Computed values

gaseous boron trichloride (BCl3), B atom (bonded to 3 Cl), isolated molecule
functional: r2SCAN+rVV10
bond length d(B-Cl): 1.74 Å

the aqueous equilibrium [Sn(HO2)(OH)5]²⁻ + H2O2 ⇌ [Sn(HO2)2(OH)4]²⁻ + H2O, ligand, in any protonation state: peroxide
functional: PBE0-D3(BJ)/SMD//B3LYP-D4 with 12 explicit outer waters
remark: not checked against measurements, and ωB97M-V/SMD's mean absolute error on binding constants is 1.8 log units
logarithm of the equilibrium constant (log_10 K) at 25 °C: 0.2

bare (110) face of tungsten, reaction HfCl4 → HfCl3* + Cl* at a full inhibitor layer of trimethylamine (bound by NMe3 → C3H8N* + ½ H2; 3.4 per nm²), less one molecule per cell,, 1.48 nm² cell, gas at 10 Pa
functional: transition-state theory on optB88-vdW//r2SCAN+rVV10
remark: not checked against measurements; the inhibitors move aside, over an unknown barrier; with estimated vibrations
log10(k_−1/s⁻¹) for the reverse step at 250 °C: 12.8
log10(forward TOF / s⁻¹) at 250 °C, without the back reaction: 4.1

hydroxyl-covered monoclinic HfO2(-111) with OH densities of 2.3 nm⁻² (terminal) and 2.3 nm⁻² (bridging), surface Hf atom (bonded to 6 O, and to C of the adsorbate; 1.9 Å below the adsorbate-free surface's top heavy atom) beside intact adsorbed GaEt3, coverage 0.76 per nm²
functional: HSE06 ΔSCF on r2SCAN+rVV10 geometries
remark: its lab check passed, but had no case like this; its calibration, in a metal, may not carry over; less sure for a transition metal in a compound
Hf 4f7/2 core-level binding energy (CLBE, from the surface's pre-adsorption vacuum level, aligned to one measured peak): 21.48 eV

monoclinic ZrO2 of space group P21/c doped with La (3.12% of cation sites) and Ga (3.12% of cation sites), compensated by vacancies on 1.56% of O sites, stress-free, one quasi-random Zr30LaGaO63 cell
functional: DFT (LDA)
remark: not checked against measurements
computed energy gap (counting any defect levels): 3.33 eV

reaction NbH3Cp2(g) + 2 SiCl4(g) + 23/6 H2(g) → NbSi2(s) + CpH(g) + 5/3 CH3CCH(g) + 8 HCl(g)
functional: CCSD(T) with measured sublimation enthalpies and rev-vdW-DF2's formation energy of the solid
heat of reaction at 298 K (ΔH): 7.07 eV

reaction [Hf(OH)4(H2O)2] + Cl⁻ + H⁺ ⇌ [HfCl(OH)3(H2O)2] + H2O in aqueous solution
functional: ωB97M-V/SMD//B3LYP-D4 with 12 explicit outer waters
remark: not checked against measurements, and ωB97M-V/SMD's mean absolute error on binding constants is 1.8 log units
logarithm of the equilibrium constant (log_10 K) at 25 °C: 3.2
standard reaction Gibbs energy at 25 °C: -18.5 kJ mol⁻¹

SiO2 on the polar faces of GaN, O atom (bonded to 1 Si at 1.56 Å and 1 Ga at 1.78 Å with an angle of 143°; 5.1 Å from the defect's centre; 1.7 Å into the amorphous SiO2 from the interface at the N face (000-1) of GaN) at interstitial H (charge -1; 3.7 Å into the amorphous SiO2 from the interface at the N face (000-1) of GaN) in a stack
functional: PBEsol ΔSCF on HSE06 geometries
remark: atoms' shifts narrowly missed their lab check; one small model of the interface
change in the same atom's O 1s binding energy on introducing the defect: -0.33 eV
O 1s binding-energy shift excluding final-state screening, vs. the same atom with no defect: -0.35 eV
screening part of the defect-induced O 1s core-level shift (same atom, with vs. without the defect): 0.02 eV

m-HfO2(001)/a-SiO2 heterostructure, O atom (bonded to 4 Hf at 2.15 to 2.32 Å; 5.4 Å into the monoclinic HfO2 from the interface) in a stack
functional: DFT-HSE06
remark: one small model of the interface
IAO partial charge on O in the ground state: -0.81 e

CoSi2 (Fm-3m), Ni on Co's site
functional: DFT-r2SCAN
remark: not checked against measurements
relative formation energy of Ni (most stable site = 0) under extreme Co-rich conditions, at which a native defect forms at no energy cost: 0.00 eV
relative formation energy of Ni (most stable site = 0) under extreme Si-rich conditions, at which a native defect forms at no energy cost: 0.00 eV
formation energy above that of the most favorable Ni site, for chemical potentials at the middle of their allowed range: 0.00 eV

Ga in place of one Ni atom 0.7 Å below the Ni-terminated δ-Ni2Si(100) surface, axes b < a < c, Ga relaxes off the site
functional: rev-vdW-DF2
remark: this method missed its lab check on pure metals; the clean slab may be magnetic
substitution energy of Ga for Ni (Ga referenced to gas-phase GaH3 minus 3/2 H2, Ni to ferromagnetic bulk Ni): -1.53 eV

reaction CH3OH* → CH3* + OH* on Ru(0001) precovered with 1.9 (EtCp) per nm², 1.59 nm² cell
functional: harmonic transition-state theory on r2SCAN+rVV10//rev-vdW-DF2
remark: the same calculation in rev-vdW-DF2 missed its lab check on clean surfaces' barriers; a structure isn't fully relaxed
lg(k_fwd/s⁻¹) at 200 °C: 0.8
lg(k_fwd/s⁻¹) at 300 °C: 3.0
lg(k_fwd/s⁻¹) at 400 °C: 4.6
log10 of the reverse rate constant in s⁻¹ at 300 °C, per site at unit coverages: -5.9
log10 of the reactive sticking probability at 300 °C, assuming no blocking by the layer: -7.1

bare Mo(110), Al atom (bonded to 3 C, and to 3 Mo of the surface) of intact adsorbed AlMe3, coverage 0.89 per nm²
functional: PBEsol ΔSCF on r2SCAN+rVV10 geometries
remark: not checked against measurements; at best metastable, as a reacted form is lower
core-level Al 2p3/2 binding-energy shift (relative to Al bonded to 3 C in gaseous AlMe3, after adding the adsorbate-free surface's work function): -2.38 eV

amorphous oxide with a metal composition of In:Ga:Zn = 10:1:1, O atom (bonded to 4 In; 3.13 Å from the defect) at an O vacancy (charge 0; the missing O was bonded to 4 In; nearest metals In at 1.9 Å, In at 2.1 Å, In at 2.3 Å, In at 2.3 Å and In at 3.4 Å)
functional: HSE06 on r2SCAN geometries
remark: such values missed their lab check; a learned potential made the glass
C_Q (e²qQ/h) of ¹⁷O: -1.96 MHz

layer of adsorbed NH2 on Si-terminated hexagonal MoSi2(10-11), 1.07 nm² cell
functional: optB88-vdW//rev-vdW-DF2
remark: not checked against measurements
mean energy of formation per adsorbate from NH3(g) and H2(g) at 0.9 per nm²: -1.27 eV
mean energy of formation per adsorbate from NH3(g) and H2(g) at 3.7 per nm²: -1.02 eV

rutile-type TiO2 with 2 substitutional Al on the Ti sublattice and 1 vacancy on the O sublattice per 8-formula-unit cell, lowest arrangement found, (101) film clamped to the lattice of IrO2, space group P1
functional: r2SCAN+rVV10
remark: not checked against measurements
effective coordination number (ECoN) of Ti: 5.4
maximum displacement of titanium atoms from their ideal sites: 0.44 Å
maximum displacement of oxygen atoms from their ideal sites: 0.29 Å

AlRu (Pm-3m), 0.2 at.% excess Al
functional: PBEsol + transition-state theory with r2SCAN vibrations
remark: the same calculation in r2SCAN missed its lab check on diffusion in compounds; uses lower magnetic states in which it wasn't relaxed; a lower path may exist
activation energy for net-transport (non-tracer) diffusion of whole formula units at 300 °C: 3.30 eV
log10 D of whole formula units (D in cm²/s, net transport, not tracer) at 100 °C: -49.4
log10 D of whole formula units (D in cm²/s, net transport, not tracer) at 300 °C: -33.9
log10 D of whole formula units (D in cm²/s, net transport, not tracer) at 400 °C: -29.6

V_N near the Si3N4/GaN interface on the polar faces of GaN, 6.0 Å into the GaN from interface 2, the N face, (000-1), of GaN against Si3N4, total charge +2, reaction: H in the N vacancy → the vacancy + H on a nearby anion
functional: DFT-r2SCAN
remark: one path at one site in one model; the products have a lower arrangement; not checked against measurements
activation energy of the reverse reaction: 1.16 eV
reaction energy, ΔE: 1.12 eV

dissociative attachment process e + SOF4 → O + SF4⁻ in the gas phase
functional: ωB97M-V//ωB97X-D3(BJ)
remark: not checked against measurements
thermodynamic threshold (T = 0 K): 2.10 eV

CH3CH(CH2)CH3 transfer from Al(CH3CH(CH2)CH3)3F* to the Al-terminated Al3Ti(110) surface to give Al(CH3CH(CH2)CH3)2F* and CH3CH(CH2)CH3*
functional: harmonic transition-state theory on optB88-vdW//rev-vdW-DF2
remark: the same calculation in rev-vdW-DF2 missed its lab check on barriers; an earlier saddle may be higher; only an estimate, as no saddle converged
lg(k_fwd/s⁻¹) at 200 °C: 8.4
lg(k_fwd/s⁻¹) at 300 °C: 9.3
lg(k_fwd/s⁻¹) at 400 °C: 9.9
log10 of the reverse rate constant in s⁻¹ at 300 °C, per site at unit coverages: 8.7

bare (111) face of copper, reaction Hf(NEtMe)4 → C12H31HfN4* + H* (by C-H scission; Hf(NEtMe)4 = tetrakis(ethylmethylamido)hafnium) at a full inhibitor layer of ethanol (bound by EtOH → C2H5O* + ½ H2; 4.7 per nm²), 1.48 nm² cell, gas at 10 Pa
functional: transition-state theory on r2SCAN+rVV10
remark: not checked against measurements; an unconfirmed saddle; assumes that the H is carried off; the inhibitors move aside, over an unknown barrier; with estimated vibrations
log10(r_net / s⁻¹) per site at 150 °C, competing reactions neglected: -14.1
log10(r_net / s⁻¹) per site at 250 °C, competing reactions neglected: -12.3
log10(r_net / s⁻¹) per site at 350 °C, competing reactions neglected: -10.9

amorphous silicon oxycarbide with 9% C and no H (modelled as Si42C10O64), reaction Si-O + H2O → Si-OH + H-O of one molecule with one Si-O bond, at one 1.68 Å bond picked for a low transition state and for a low product, with the attacked Si bonded to 3 O and 1 C, and the leaving O to 2 Si at an angle of 125° to the bond
functional: r2SCAN on r2SCAN+rVV10 geometries
remark: the same calculation in r2SCAN+rVV10 missed its lab check on reaction energies; the glass is a bond-switching model
reaction energy ΔE referenced to the isolated molecule and the bare glass, negative if favorable: -1.43 eV

the reaction CHCHCHC* → C2H2* + CHC* on Al/Rh-terminated RhAl(110)
functional: harmonic transition-state theory on optB88-vdW//rev-vdW-DF2
remark: the same calculation in rev-vdW-DF2 missed its lab check on barriers; a much lower path may exist
lg(k_fwd/s⁻¹) at 200 °C: -1.5
lg(k_fwd/s⁻¹) at 300 °C: 1.1
lg(k_fwd/s⁻¹) at 400 °C: 2.9
log10 of the reverse rate constant in s⁻¹ at 300 °C, per site at unit coverages: 0.1

thermal ALD of Rh on Rh(111) from RhCl3, then Si2H6, doses: 10 Pa for 2 s then 100 Pa for 10 s, with 5 s purges
functional: a mean-field microkinetic model on RPBE//rev-vdW-DF2 (worse than guessing on published processes)
remark: this model missed its lab check; some by-products' volatility is assumed; unlimited, CVD-like growth from an endless supply of gas
net Rh atom uptake per ALD cycle at 300 °C: 54 atoms/nm²
net Rh atom uptake per ALD cycle at 400 °C: 970 atoms/nm²